Formula; Space group; System; Theory; Remark; Result
KSi2P3; C2/c, #15; Cr substituting for Si, Wyck. 8f, x/a = 0.22, y/b = 0.44, z/c = 0.63; r2SCAN with HSE06 band edges; further charges may be stable; "number of unpaired electrons in the +1 charge state 1; number of unpaired electrons in the 0 charge state 2; number of unpaired electrons in the -1 charge state 3"
(101)-oriented Ba2ZnSe3 surface; Pnma, #62; half a layer of Zn termination above 2 Se, from the bulk band edges; DFT-HSE06; -; CBM depth below vacuum 2.96 eV